Calculated properties

r2SCAN on HSE06 geometries gives the complex formed by Si-site Ge and Na at an interstitial site (Ge_Si–Naᵢ) in low quartz (silica) (charge 0, spin 1/2, about C1 symmetry, nucleus: Na with 6 O at 2.19 to 2.41 Å, part of the defect, 2.76 Å from the atom with the most spin) (remark: this charge is never the stable one) a ²³Na quadrupolar coupling constant C_Q of -3.72 MHz and a net spin within the atom's Voronoi cell of 0.001 electrons.